HfSiO4 [I41/amd], B_Si–V_O, charge 0, spin 1/2, about Cs symmetry, nucleus: O with 1 B at 1.39 Å and 2 Hf at 2.25 Å, 4.42 Å from the atom with the most spin by r2SCAN on HSE06 geometries (remark: in a test radical the isotropic part was over 25% off the all-electron value) → a_iso(¹⁷O) -10.3 MHz, ¹⁷O dipolar hyperfine coupling T (A∥ = a_iso + 2T) -3.64 MHz
monoclinic ZrO2 [P21/c], C_O–Ti_Zr, charge +4, at a 3-fold site of O, C1 symmetry, local vibrational mode: the 2nd highest of 2, mainly a stretch of O-C by RPBE at r2SCAN's lattice (remark: its lab check passed, but had no case like this; the structure may be metastable in r2SCAN) → harmonic vibrational frequency 1270 1/cm
α-cristobalite SiO2(101) with 4.9 single silanols per nm², band of the bend of CH bonded to two C and Ru (the 5th highest in wavenumber of 6 such; 2 modes per cell) at the reacting site before the step O-Ru(C5H5)(CO)2* + H2O → O-Ru(OH)(CO)2* + CpH (earlier: RuCpEt(CO)2 binds at O-H and loses Et as C2H6), 1.6 nm² cell by DFT-PBEsol (remark: not checked against measurements) → I_IR per cell (E ⊥ surface) 0.7 km/mol
SiMe3(NMe2) adsorbed on hydroxylated α-Al2O3(0001), with 5.1 terminal OH and 5.1 bridging OH per nm², associative (non-dissociative) adsorption at 0.73 nm⁻² by rev-vdW-DF2//r2SCAN+rVV10 (remark: not checked against measurements; a bond of the surface opens) → adsorbate binding energy E_b (more negative = stronger binding) -0.62 eV
Ta [Im-3m], randomly distributed Hf_Ta substitutional defects, N_defects/N_sites = 12.0/100 by r2SCAN on PBEsol geometries → approximate percentage of the projected density of states at E_F on Ta atoms 90 %, approximate percentage of the projected density of states at E_F on Hf atoms 10 %
antipolar orthorhombic Pbca HfO2 with an aluminum cation fraction of 12.5% and a compensating oxygen-vacancy concentration of 3.12% of O sites, polar-phase (111) in-plane lattice, ε_∥ = +2%, this phase in its lowest-energy epitaxial orientation, single quasirandom Hf28Al4O62 supercell by DFT-r2SCAN (remark: not checked against measurements) → shortest pseudocubic lattice parameter 5.009 Å, length of the middle pseudocubic axis 5.099 Å, longest edge of the pseudocubic cell 5.236 Å
the gas-phase ligand exchange SiF2(CH2CH3)2 + Zn(C2H5)2 → SiF(CH2CH3)3 + Zn(C2H5)F by transition-state theory with Eckart tunneling on ωB97M-V//ωB97X-D3(BJ) (remark: not checked against measurements) → decadic logarithm of the fraction of reactive collisions in the infinite-pressure limit at 100 °C -22.2, decadic logarithm of the fraction of reactive collisions in the infinite-pressure limit at 200 °C -19.0, decadic logarithm of the fraction of reactive collisions in the infinite-pressure limit at 300 °C -16.9, decadic logarithm of the fraction of reactive collisions in the infinite-pressure limit at 400 °C -15.5
GaN, Cd_Ga–V_N, net charge 0 e by DFT-r2SCAN (remark: the vacancy's electrons may be shared out unevenly) → mean Bader charge on 2 N atoms at 3.6 Å from the defect centre -1.60 e, mean Bader charge on 2 N atoms at 3.8 Å from the defect centre -1.60 e
[Ta(HPO4)(H2PO4)(OH)3]- (solvent: water), octahedral, singlet, ligand bound by 3 phosphoryl O, protonated at phosphoryl O ×3; ligand, in any protonation state: phosphate by ωB97M-V/SMD//B3LYP-D4 with 12 explicit outer waters → Σq_IAO(outer H2O) 0.00 e
monoclinic HfO2 [P21/c], Ta on Hf's site next to Y on Hf's site, in its lowest form at each charge by DFT-HSE06 (remark: not checked against measurements) → minimum principal component of the elastic dipole tensor for q = 0 (positive = expansive) 1.8 eV, middle principal value of the elastic dipole tensor P_ij at q = 0 (positive = expands the crystal) 4.0 eV, largest principal value of the elastic dipole tensor in charge state 0 (positive for lattice expansion) 7.1 eV
non-crystalline Ga-Zn oxide of metal composition Ga:Zn = 1:5, O atom (neighbours Zn at 1.87 Å (which has 3 O), Zn at 1.89 Å (4 O), Zn at 1.89 Å (4 O), Zn at 2.20 Å (5 O); 3.66 Å from the defect) at an O vacancy (charge +2; the missing O was bonded to 4 Zn; nearest metals Zn at 2.3 Å, Zn at 2.4 Å, Zn at 2.6 Å, Zn at 3.3 Å and Zn at 3.4 Å), broadening = 1 eV, energy calibrated to expt. ZnO peak by r2SCAN with half a core hole (remark: not checked against measurements; a learned potential made the glass) → maximum cross-section σ_max of the 1st of 4 O K-edge absorption peaks 0.97 Mb, O K-edge XAS peak cross-section (peak 2 of 4) 1.02 Mb, absolute height of the 3rd of 4 oxygen K-edge absorption peaks 0.77 Mb, absolute height of the 4th of 4 oxygen K-edge XAS peaks 0.58 Mb
wurtzite AlN alloyed with Y at 8.33% of the cation sites, film orientation (0001), +2% biaxial strain, single quasi-random Al44Y4N48 supercell, lowest unconstrained path located for switching 48 formula units by HSE06 on r2SCAN+rVV10 geometries (remark: not checked against measurements) → barrier height for polarization switching 62.3 meV per formula unit
(CH3)3CNH2* → CH3C(CH2)(CH3)NH2* + H* on EtCp-precovered Rh(111) (1.9 EtCp/nm²), surface cell area 1.57 nm² by RPBE//rev-vdW-DF2 (remark: any barrier to entering the layer is left out) → transition-state energy referenced to the vapor-phase reactant 1.37 eV
(001)-oriented polar orthorhombic HfO2 (space group Pca2_1) between short-circuited titanium-terminated TiN(111) electrodes, 8 cation planes thick, rock-salt TiN strained to fit the film, abrupt single-domain model, polarization counted from cubic fluorite, with 1/2 O removed for each outermost cation at its top interface, polarized toward the top interface, at the interface that the polarization points toward by r2SCAN+rVV10 (remark: not checked against measurements; the film reconstructed here) → interface distance d from the film's terminal cations to the electrode's first atomic layer 2.48 Å, interface-plane rumpling on the electrode side 0.13 Å, total Bader charge in the interface-side half of the electrode slab 3.43 e/nm², average atoms-in-molecules (AIM) charge q(O) of the film's outermost oxygen -1.44 e, greatest out-of-plane protrusion of the film's O atoms past its interfacial cation layer 1.12 Å
aqueous cleavage of the Si-O bond of Si((CH2)3NH2)(OH)2-OSiH3 (a cluster model of a low-k film or a silane's monolayer) by acid hydrolysis with H3O⁺, explicit solvation by 3 further H2O, 1 mol dm⁻³ etchant, by an associative mechanism by LC-ωPBE-D3(BJ)/SMD//B3LYP-D4 (remark: this method missed its lab check; the change with temperature is unreliable) → log10 k (Eyring, per bond, k in s⁻¹, 80 °C, 1 M etchant) -0.6, log10 k (Eyring, per bond, k in s⁻¹, 160 °C, 1 M etchant) 1.7
gaseous AlMe3(OMe2), name: (dimethyl ether)trimethylaluminium by G0W0@ωB97X-D3(BJ)//ωB97X-D3(BJ) (remark: not checked against measurements) → ionisation energy of occupied level 2, counted from the highest, degenerate levels grouped 11.5 eV, ionisation energy of occupied level 3, counted from the highest, degenerate levels grouped 12.3 eV, ionisation energy of occupied level 4, counted from the highest, degenerate levels grouped 12.9 eV, ionisation energy of occupied level 5, counted from the highest, degenerate levels grouped 13.2 eV, ionisation energy of occupied level 6, counted from the highest, degenerate levels grouped 14.3 eV, ionisation energy of occupied level 7, counted from the highest, degenerate levels grouped 14.8 eV
GaN (P63mc) at a doping level of 2.7×10²¹ cm⁻³ (6.25% substitution of N by Cl), periodic dopants in charge state q = 0, undoped lattice parameters from r2SCAN, w/o SOC by HSE06 on r2SCAN geometries (remark: not checked against measurements; the structure may be peculiar to so small a cell) → zone-folding-corrected conduction-band group velocity relative to the undoped band's, at the Fermi level that one electron per dopant would give 0.96, retained spectral weight (unfolded conduction band, at the level for 1 electron/dopant) 81 %, chlorine admixture in the conduction band at the level reached if each dopant gave one electron 3.7 %, projected weight of the undoped conduction band on the atom to be replaced, at the level one electron per dopant would reach 4.1 %
Ge, Co_Ge, at the measured lattice, charge -1, spin 1, about C3v symmetry, nucleus: Ge with 4 Ge at 2.44 to 2.46 Å, 3.98 Å from the atom with the most spin, mean of 6 alike by DFT-HSE06 (remark: sensitive to the k-mesh; the isotropic part lacks core polarization) → ⁷³Ge isotropic HF parameter a -6.22 MHz, anisotropic ⁷³Ge hyperfine coupling constant b (A∥ = a + 2b) -0.35 MHz
a-Si3N4 with F and NH after structural rearrangement, one impact of a neutral 25 eV H atom, impinging normally, impact parameters 1.77 Å (H, 0.7 Å above the top) and 1.30 Å (N, at the top), slab 0 K by r2SCAN molecular dynamics (remark: the total energy wasn't well conserved; one trajectory, not a mean; a learned potential made the glass) → largest recoil energy imparted to any one silicon atom of the target 1.20 eV, largest recoil energy imparted to any one nitrogen atom of the target 1.15 eV, largest recoil energy imparted to any one fluorine atom of the target 0.05 eV, largest recoil energy imparted to any one hydrogen atom of the target 0.17 eV
the gas-phase dissociation MgH(NEt2) → MgH + NEt2 by CCSD(T)//ωB97X-D3(BJ) (remark: not checked against measurements) → BDE at 0 K 3.17 eV
aqueous cleavage of the Si-O bond of Si(OH)3-OGe(OH)3 (a cluster model of SiGe's oxide) by two HF, extra explicit H2O: 3, etchant: 1 mol/L, preassociated, mechanism: associative by ωB97M-V/SMD//B3LYP-D4 (remark: this method missed its lab check) → ΔG(separated reactants → reactant complex) at 25 °C 23.3 kJ/mol, G(TS1) − G(separated reactants) for Si–F formation at 25 °C 51.0 kJ/mol, Gibbs energy of the addition intermediate at 25 °C measured from the isolated reactants 30.7 kJ/mol, G(TS2) − G(separated reactants) for Si–O bond breaking with H transfer at 25 °C 37.5 kJ/mol, ΔG_PC relative to isolated reactants (T = 25 °C) -1.6 kJ/mol
a-In–Ga–Zn–O with cation ratio In:Ga:Zn = 3:1:1, O atom (neighbours In at 2.04 Å (which has 4 O), In at 2.12 Å (5 O), In at 2.15 Å (5 O); 2.58 Å from the defect) at an O vacancy (charge +2; the missing O was bonded to 3 In; nearest metals In at 2.4 Å, In at 2.5 Å, In at 3.0 Å, Zn at 3.1 Å and In at 3.2 Å) by DFT-r2SCAN (remark: such values missed their lab check; a learned potential made the glass) → NQCC C_Q for ¹⁷O 5.48 MHz, quadrupolar asymmetry parameter η_Q 0.13
adsorbate-free InAs(110), reaction InMe3 → InMe2* + Me* (dissociative adsorption), 1.57 nm² surface cell by r2SCAN+rVV10 (remark: this method missed its lab check on barriers; a lower path may exist; no saddle was found; the barrier from the intact adsorbed state is unknown) → E_a from the start of the path 0.00 eV
In on Al's site near the interface of Al2O3 on As-terminated In0.5Ga0.5As(001), 5.1 Å into amorphous Al2O3 from interface 1, the upper As-terminated In0.5Ga0.5As(001) face against Al2O3, site bonded to 5 O by DFT-HSE06 (remark: one site in one model) → total spin moment in charge state -1 1 μ_B, nearest-neighbour distance of the In atom (In–O), q = -1 2.057 Å, intrinsic atomic orbital (IAO) partial charge of In in charge state -1 0.97 e, largest Hirshfeld-projected spin on any one atom, an In atom, charge state -1 0.40 μ_B